Simulation summary

ωB97M-V//r²SCAN+rVV10 with a CCSD(T) cluster correction gives the reaction O-GaEt2* + H2O + H2O → O-GaEt(OH)* + C2H6 + H2O (co-reactant's ligand exchange; following O-H* + GaEt3 → O-GaEt2* + C2H6; the grafted Ga is bonded to one O and one OH of the surface) on α-cristobalite SiO2(101) terminated by 4.9 non-geminal single silanol groups per nm² (lateral cell area of 1.63 nm²) (remark: not checked against measurements) a co-adsorption energy of both molecules before reaction (negative if bound) of -1.40 eV, a reaction energy (from the separated reactants to the separated products) of -0.61 eV, a reaction energy (from the separated reactants to the adsorbed products, before desorption) of -1.02 eV and a desorption energy of both gaseous products of 0.41 eV.
RPBE//r²SCAN+rVV10 gives the etch step (*Si)2(*SiH)SiF + HF(g) + H2O(g) → (*Si)2SiF2 + *SiH2 + H2O(g) (HF breaking the Si-Si dimer bond, with H2O as the proton's relay; doped with P; P in place of a subsurface Si, two bonds from the site) on hydrogen-passivated Si(100)-2×1 surface with one hydrogen atom on each dimer atom (1.18 nm² slab model) (remark: not checked against measurements; a state is metallic, and so sensitive to the k-mesh) a co-adsorption energy of both molecules before reaction (negative if bound) of -0.30 eV.
HSE06-D3(BJ)//r²SCAN+rVV10 with a CCSD(T) cluster correction predicts that the etch step (*N)2(*NH)SiF + HF(g) + HF(g) → (*N)(*NH)SiF2 + *NH + HF(g) (HF breaking the Si-N back bond (to *N), with a second HF as the proton's relay) on β-Si3N4(0001) (OH: 6.0 nm⁻², NH: 6.0 nm⁻²) (1.50 nm² slab model) (remark: not checked against measurements; the surface is metastable, as it has a lower form) has a co-adsorption energy of both molecules before reaction (negative if bound) of -0.80 eV, a reaction energy (from the separated reactants to the separated products) of 0.06 eV and a reaction energy (from the separated reactants to the adsorbed products, before desorption) of -0.16 eV.